First-principles data

Within PET-OMat-S (machine-learned potential), BaLa<sub>3</sub>Pd (space group Pm-3m, cubic) is found to have a volume of 41.0 Å³ per atom.
HgZn<sub>7</sub>S<sub>6</sub>Te<sub>2</sub> (space group P3m1, trigonal) was studied in WC (remark: doubtful: it includes the strain energy of another functional's geometry), where its ΔH<sub>f</sub> equals -0.62 eV per atom.
Within rVV10, SnGeO<sub>2</sub> (space group P4mm, tetragonal) (remark: without LO-TO splitting) is found to have a highest optical phonon frequency at Γ of 445 cm⁻¹.
YTaAs (space group I4/mmm, tetragonal) (+2.25% equibiaxial strain in (001)) was studied in r2SCAN+SOC, where its volume equals 21.0 Å³ per atom.